At the Tersoff (force field) level, SiGe (Amm2) (+2.4% biaxial strain in the (100) plane, other dimensions held) shows a strain energy per atom of 15.51 meV/atom and an average in-plane stress (tensile positive) of 4.607 GPa. At the PET-OMat-S (machine-learned potential) level, HfZr2TiSi4 (Pm) (+2% uniaxial strain along [001], other dimensions held) shows a strain energy per atom of 6.021 meV/atom and a longitudinal stress in uniaxial tension (+) or compression (−) of 5.537 GPa. According to DFT-LDA, MgZnCu (Imma) (+3.6% uniaxial strain along [100], other dimensions held) (remark: doubtful) has a strain energy per atom of 9.155 meV/atom and a longitudinal stress in uniaxial tension (+) or compression (−) of 6.079 GPa. At the GFN1-xTB (tight binding) level, Ge9Si5 (R3m) ((0001)-plane biaxial strain: +0.8%) shows a strain energy per atom of 1.384 meV/atom and an average in-plane stress (tensile positive) of 1.164 GPa. At the GGA-PBEsol level, RbAuO2 (Cmcm) ((001)-plane biaxial strain: +0.8%) shows a strain energy per atom of 0.375 meV/atom and an average in-plane stress (tensile positive) of 0.442 GPa. At the PET-OMAD-S (machine-learned potential) level, ordered Sn0.0625Si0.4375Ge0.5 (P-4m2) (sheared by +4.5% between the [001] and [100] axes) shows a strain energy per atom of 6.844 meV/atom and a shear stress component of 2.246 GPa. At the GGA-PBEsol level, rutile TiO2 (P42/mnm) (+1.5% uniaxial strain along [110]) shows a strain energy per atom of 2.666 meV/atom and a longitudinal stress in uniaxial tension (+) or compression (−) of 5.840 GPa. According to PW91, rocksalt BaS (Fm-3m) (+2% axial strain in the [110] direction) has a strain energy per atom of 2.223 meV/atom and a longitudinal stress in uniaxial tension (+) or compression (−) of 1.091 GPa. At the r2SCAN meta-GGA level, Zn3CdS2SeTe (Cm) ((001)-plane biaxial strain: +1%) shows a strain energy per atom of 1.428 meV/atom and an average in-plane stress (tensile positive) of 1.044 GPa. According to MACE-MPA-0+D3(BJ) (machine-learned potential), Sc3GaAlN5 (I4mm) ((001)-plane biaxial strain: -0.75%) has a strain energy per atom of 1.496 meV/atom and an average in-plane stress (tensile positive) of -3.085 GPa. At the GGA-PBE level, YSc6AlN8 (C2/m) (+0.8% axial strain in the [001] direction) shows a strain energy per atom of 0.649 meV/atom and a longitudinal stress in uniaxial tension (+) or compression (−) of 2.348 GPa. According to GGA-PBEsol, LiBiO3 (R-3c) ((0001)-plane biaxial strain: -2%) has a strain energy per atom of 6.936 meV/atom and an average in-plane stress (tensile positive) of -4.439 GPa. According to PBE+D3(BJ), TiW2MoS8 (P3m1) (-1.5% axial strain in the [11-20] direction) has a strain energy per atom of 2.679 meV/atom and a longitudinal stress in uniaxial tension (+) or compression (−) of -3.205 GPa. At the GGA-PBEsol level, orthorhombic-I HfO2 (Pbca) (-0.8% biaxial strain in the (001) plane) shows a strain energy per atom of 2.232 meV/atom and an average in-plane stress (tensile positive) of -3.713 GPa. At the PET-OMAD-S (machine-learned potential) level, ZrTi2NbSi8 (Pm) (+2% axial strain in the [100] direction) shows a strain energy per atom of 3.036 meV/atom and a longitudinal stress in uniaxial tension (+) or compression (−) of 3.329 GPa. According to EAM (force field), WPt (Pmma) (-3% biaxial strain in the (100) plane, other dimensions held) has a strain energy per atom of 40.83 meV/atom and an average in-plane stress (tensile positive) of -14.05 GPa. According to PET-OMat-S+D3(BJ) (machine-learned potential), Ba4Zn2AsPBi2 (Cm) ((001) plane strained biaxially by +3%, remaining dimensions unchanged) has a strain energy per atom of 13.74 meV/atom and an average in-plane stress (tensile positive) of 2.056 GPa. At the PET-OMat-S (machine-learned potential) level, Zr5TiN6 (Pmmm) ((001)-plane biaxial strain: -2%) shows a strain energy per atom of 13.56 meV/atom and an average in-plane stress (tensile positive) of -9.561 GPa. At the SevenNet-0 (machine-learned potential) level, CoCuAl2 (P4/mmm) (+0.75% axial strain in the [100] direction) shows a strain energy per atom of 0.158 meV/atom and a longitudinal stress in uniaxial tension (+) or compression (−) of 0.530 GPa. At the GGA-PBE level, RbO3Cl (R3m) (+0.8% uniaxial strain along [1-100]) shows a strain energy per atom of 0.086 meV/atom and a longitudinal stress in uniaxial tension (+) or compression (−) of 0.151 GPa. According to GGA-PBE, Cd2ZnS3 (I-4m2) ((001)-plane biaxial strain: -3%) has a strain energy per atom of 8.695 meV/atom and an average in-plane stress (tensile positive) of -1.915 GPa. According to GGA-PBEsol, a 2D sheet of PtSe2 (uniaxially strained in-plane by +2.4%, normal to a shortest lattice vector) has a strain energy per atom of 4.817 meV/atom and a σ2D (uniaxial, tensile positive) of 1.655 N/m. At the RPBE level, a 2D sheet of AuAlSe2 (biaxial in-plane strain ε = +3%) shows a strain energy per atom of 10.59 meV/atom and an average in-plane stress (tensile positive) of 1.212 N/m. At the GGA-PBE level, Ba2SrTi3O9 (P3m1) ((001)-plane biaxial strain: -0.75%) shows a strain energy per atom of 0.686 meV/atom and an average in-plane stress (tensile positive) of -1.384 GPa.